When a free-standing ZrO₂ slab (parent phase: polar orthorhombic Pca21, orientation: (111), cation layers: 5) (polar axis: c, surface substitution: one O by 2 Cl, substitutions per face: 1, cell area: 46 Å²) is calculated with r2SCAN+rVV10 (remark: not checked against measurements; it may have no barrier to the lower form; only metastable), the mean bond length of Cl bound to 1 cation (at the polarization's negative face) is 2.40 Å, the mean Bader charge of Cl bound to 1 cation (at the polarization's negative face) is -0.63 e, the mean bond length of Cl bound to 3 cations (at the polarization's negative face) is 2.81 Å, the mean Bader charge of Cl bound to 3 cations (at the polarization's negative face) is -0.70 e, the mean bond length of O bound to 3 cations (at the polarization's negative face) is 2.16 Å and the mean Bader charge of O bound to 3 cations (at the polarization's negative face) is -1.32 e.